Simulation summary

| Compound | Space group | Case | Functional | Remark | Result |
|---|---|---|---|---|---|
| triclinic C$_{3}$H$_{6}$N$_{8}$O$_{6}$ | #2 | under 2 GPa pressure | rVV10 | doubtful: the cell isn't fully relaxed | hole effective mass (harmonic mean over directions) 3.888 m_0 |
| SiBiSe3 | R-3 | - | rev-vdW-DF2 | doubtful: two programs disagree under rev-vdW-DF2 | hole effective mass (harmonic mean over directions) 0.332 m_0 |
| trigonal NiMnSe$_{2}$O$_{8}$ | #164 | - | DFT (r2SCAN) | not the ground state; doubtful | hole effective mass (harmonic mean over directions) 3.444 m_0 |
| orthorhombic carbon ditelluride | #60 | +0.8% (001) biaxial strain | DFT (LDA) | doubtful | hole effective mass (harmonic mean over directions) 0.505 m_0 |
| zinc-blende Si$_{0.5}$Ge$_{0.5}$ | - | - | WC | - | hole effective mass (harmonic mean over directions) 0.144 m_0 |
| CH7P7O4 | Pc | at 4.5 GPa | rVV10 | doubtful | hole effective mass (harmonic mean over directions) 1.286 m_0 |
| orthorhombic carbon dioxide | #62 | - | mBJ | - | hole effective mass (harmonic mean over directions) 5.115 m_0 |
| Li2Nb2Se3S | P3m1 | - | DFT-PBEsol | - | hole effective mass (harmonic mean over directions) 0.664 m_0; Voigt–Reuss–Hill shear modulus 53.82 GPa; Hill Young's modulus E$_{H}$ 131.1 GPa; C$_{11}$ 172.2 GPa; C$_{12}$ 45.01 GPa |
| triclinic C$_{4}$H$_{5}$BrClN$_{3}$ | #2 | +1.5% (001) biaxial strain | r2SCAN+D3(BJ) | doubtful | hole effective mass (harmonic mean over directions) 1.785 m_0 |
| SnSeO | P31 | +1% biaxial strain in the (0001) plane | DFT (LDA) | - | hole effective mass (harmonic mean over directions) 1.269 m_0 |
| monoclinic BiCdO$_{2}$F | #11 | - | vdW-DF2 | doubtful | hole effective mass (harmonic mean over directions) 1.364 m_0 |
| rhombohedral TaRbBr$_{6}$ | #166 | - | hybrid DFT (HSE06) | doubtful: two programs disagree under PBEsol | hole effective mass (harmonic mean over directions) 1.772 m_0 |